Simulation summary

With HSE06 hybrid DFT, we obtain for Pd(i) diffusion in quartz-type germania (path: the lowest for long-range travel along one line, charge 0) (remark: a rival form or path lies close; not checked against measurements) a migration volume (positive if pressure raises the barrier) of 1.1 Å³, a slope of the migration barrier with tensile biaxial strain in the (001) plane of -13 meV/%, a slope of the migration barrier with tensile strain under uniaxial stress along [100] (minimum over orientations) of -33 meV/% and a slope of the migration barrier with tensile strain under uniaxial stress along [100] (maximum over orientations) of 9 meV/%. Calculations on Br(i) diffusion in wurtzite beryllia (space group #186) (path: the lowest for long-range travel within one plane, charge +1) with HSE06 hybrid DFT (remark: a rival form or path lies close; not checked against measurements) yield a migration volume (positive if pressure raises the barrier) of -0.7 Å³, a slope of the migration barrier with tensile biaxial strain in the (001) plane of -13 meV/%, a slope of the migration barrier with tensile strain under uniaxial stress along [100] (minimum over orientations) of -52 meV/% and a slope of the migration barrier with tensile strain under uniaxial stress along [100] (maximum over orientations) of 29 meV/%.